Computed values

| Formula | Symmetry | System | Functional | Remark | Result | measured |
|---|---|---|---|---|---|---|
| NbCs2OCl4F | I4mm | - | r²SCANh | - | E_form -2.35 eV/atom | - |
| KMgFe4As4 | P4/mmm | double counting: fixed, kelvin: 600 | PBEsol+DMFT at 600 K with a fixed double counting, paramagnetic | - | charge gap of the paramagnetic DMFT solution 0.0 eV; m*/m_DFT from DMFT 2.4; γ per formula unit (DMFT) 54.1 mJ/(mol K²); largest dynamically screened local magnetic moment along a single axis in the paramagnetic phase (DMFT) 1.0 μB; maximum DMFT instantaneous local moment √⟨m_z²⟩ 2.04 μB | - |
| Ra2BaTeO6 | Pc | - | r²SCAN | - | density 7.52 g/cm^3; energy relative to the most stable decomposition products 46 meV/atom; energy of cohesion 4.81 eV/atom | - |
| Mn2La2SiO7 | P-42_1m | - | HSE06 | - | E_form -2.89 eV/atom | - |
| BaLiI2Br | Cmcm | - | HSE06 | - | computed lowest direct bandgap 4.55 eV | - |
| TaMn7O12 | Im-3 | double counting: following, kelvin: 600 | PBEsol+DMFT at 600 K, paramagnetic | - | charge gap of the paramagnetic DMFT solution 0.0 eV; largest dynamically screened local magnetic moment along a single axis in the paramagnetic phase (DMFT) 4.8 μB; maximum DMFT instantaneous local moment √⟨m_z²⟩ 4.81 μB | - |
| molybdenum(III) sulfide (Mo2S3) | P2_1/m | - | r²SCAN | the magnetic order is undecided | largest local moment 0.09 μB; saturation magnetic polarisation Js 0.02 T; magnitude of the spin polarisation P at the Fermi energy 30 %; energy change from FM to the most stable non-FM ordering 4 meV per magnetic atom | - |
| NiOsO4 | Cmmm | - | r²SCAN | - | density 8.51 g/cm^3; energy relative to the most stable decomposition products -36 meV/atom; energy of cohesion 5.19 eV/atom; electronic DOS g(EF) 0.29 per eV per atom | - |
| ordered YSb0.5As0.5 | R-3m | ion: As, by: vacancy, directions: 1 | a learned potential (on structures that it relaxed and DFT didn't) | - | MLIP migration energy for vacancy-mediated As diffusion along the most favorable pathway 3.14 eV | - |
| ordered Mg0.5Hg0.5Br2 | R-3m | - | HSE06+D3 | - | net magnetization 0.00 μB per atom | - |
| Fe2BiKO5 | Pbcn | - | r²SCAN+rVV10 | - | cell volume per atom 14.7 Å³/atom | - |
| HfCaTlF7 | Cmcm | - | HSE06 | - | net magnetization 0.00 μB per atom | - |
| Na2NiPdF6 | P21/c | - | r²SCAN+U | - | density 4.44 g/cm^3; energy relative to the most stable decomposition products 7 meV/atom | - |
| monoclinic sodium azide | - | - | r²SCAN+rVV10 | - | net magnetization 0.00 μB per atom | - |
| ReTiLiO6 | P312 | - | r²SCAN | - | cell volume per atom 11.2 Å³/atom | - |
| copper(II) metavanadate (CuV2O6) | P4/mmm | - | r²SCAN | - | cell volume per atom 26.8 Å³/atom | - |
| GaCa6SiN2 | Fm-3m | - | r²SCAN | - | bulk modulus B0 58 GPa | - |
| Tc2ScSi | Cmcm | - | r²SCAN | - | E_form -0.52 eV/atom | - |
| In3Hg2K3O8 | P-1 | - | r²SCAN | - | net magnetization 0.00 μB per atom | - |
| orthorhombic AlFeO3 | - | - | r²SCAN+U | - | net magnetization 0.00 μB per atom | saturation moment per atom 0.08 μB (orthorhombic, powder, approximate, spontaneous magnetization per Fe) |
| Ga3Ni4Hf | Im-3m | - | r²SCAN | - | net magnetization 0.00 μB per atom | - |
| diarsenic triselenide (As2Se3) | C2/m | - | r²SCAN+D4 | - | density 5.27 g/cm^3; energy relative to the most stable decomposition products 19 meV/atom | As2Se3 (amorphous): density 4.62 g/cm³ (bulk glass) |
| Ni4ZrB2 | P4_2/mnm | - | r²SCAN | - | computed band gap 0.00 eV | - |
| MnCuK2Cl6 | P4/mnc | - | r²SCAN+U+rVV10 | - | net magnetization 0.40 μB per atom | - |